Computed values

- rutile tin dioxide in P42/mnm, C-on-O substitution: r2SCAN with HSE06 band edges (remark: an unsure finite-size correction; the host's gap may be too narrow; the carriers probably lie mostly on the host's atoms) (6+/4+) thermodynamic transition level above the valence band edge 1.00 eV, (6+/4+) thermodynamic transition level below the conduction band edge 1.85 eV
- monoclinic HfO2 in P21/c, interstitial Cu, in its lowest form at each charge: HSE (remark: not checked against measurements) (2+/1+) thermodynamic transition level above the valence band edge 2.45 eV, pressure dependence of the (+2/+1) level above E_V, d(E_T − E_V)/dP -5 meV/GPa, pressure coefficient of E_C − ε(+2/+1) 6 meV/GPa
- YAG (Y3Al5O12) in Ia-3d, Zn on Y's site: DD-RSH-CAM (remark: a lower state may be missing; a charge may not be stable; the host's gap may be too wide; this method missed its lab check) (3+/2+) thermodynamic transition level above the valence band edge 1.22 eV, (3+/2+) thermodynamic transition level below the conduction band edge 6.87 eV, (2+/1+) thermodynamic transition level above the valence band edge 1.43 eV, (2+/1+) thermodynamic transition level below the conduction band edge 6.66 eV
- sinoite (disilicon dinitride oxide), H interstitial, net spin 1 μB at charge 0 and 0 μB at charge -1: HSE (remark: one charge is never the lowest (negative U)) (0/1-) thermodynamic transition level above the valence band edge 3.21 eV, (0/1-) thermodynamic transition level below the conduction band edge 3.39 eV
- an adatom of Ru on free-standing monolayer 2H-WS2: HSE (remark: such values missed their lab check) (1+/0) thermodynamic transition level above the valence band edge 0.93 eV, (1+/0) thermodynamic transition level below the conduction band edge 1.44 eV, vacuum-referenced (+1/0) charge transition level -5.19 eV, (0/1-) thermodynamic transition level above the valence band edge 2.16 eV, (0/1-) thermodynamic transition level below the conduction band edge 0.20 eV, vacuum-referenced (0/-1) charge transition level -3.95 eV
- hexagonal gallium nitride, Ga interstitial, in its lowest form at each charge: r²SCAN (remark: not checked against measurements) (3+/2+) thermodynamic transition level above the valence band edge 1.25 eV, pressure dependence of the (+3/+2) level above E_V, d(E_T − E_V)/dP 16 meV/GPa, pressure coefficient of E_C − ε(+3/+2) 19 meV/GPa
- zinc-blende GeSi in F-43m, H interstitial, an ordered alloy, in its lowest form at each charge: r²SCAN (remark: not checked against measurements) (1+/1-) thermodynamic transition level above the valence band edge 0.29 eV, pressure dependence of the (+1/-1) level above E_V, d(E_T − E_V)/dP -29 meV/GPa, pressure coefficient of E_C − ε(+1/-1) 11 meV/GPa
- diamond (carbon), substitutional Ru atom, net spin 0 μB at charge 0 and 1 μB at charge -1: DD-r2SCAN (0/1-) thermodynamic transition level above the valence band edge 5.07 eV, (0/1-) thermodynamic transition level below the conduction band edge 0.52 eV